Simulation summary

hydroxylated monoclinic ZrO2(-111), with 4.5 bridging OH per nm², Zr atom (in C6H18N3O3Zr; bonded to 3 N, and to 2 O of the surface) of the adsorbed product of the step O-Zr(NMe2)3* + O3 → O-Zr(NMe2)2(NMeCH2-OOOH)* (earlier: Zr(NMe2)4 binds at O-H and loses NMe2 as HNMe2), coverage 0.75 per nm²
functional: r²SCAN ΔSCF on r²SCAN+rVV10 geometries
remark: its lab check passed, but had no case like this; its calibration, in a metal, may not carry over; the product may have lower forms; less sure for a transition metal in a compound
core-level Zr 3d5/2 binding energy (from the vacuum level of the adsorbate-free surface, calibrated to one measured line): 185.41 eV